## Al on Hf's site near the interface of monoclinic HfO2(001) on amorphous SiO2, 0.6 Å into the monoclinic HfO2 from interface 2, at a site bonded to 7 O
HSE06 results
remark: one site in one model; involves a charge at which the stack's own anions bond to each other; this method missed its lab check; includes rebonding
vertical level above the valence band of monoclinic HfO2, charge +1 to 0: 5.61 eV
E_relax after vertical transition (+1 → 0): 4.59 eV
mass-weighted atomic displacement on charge capture or emission, ΔQ (+1/0): 4.5 amu^½ Å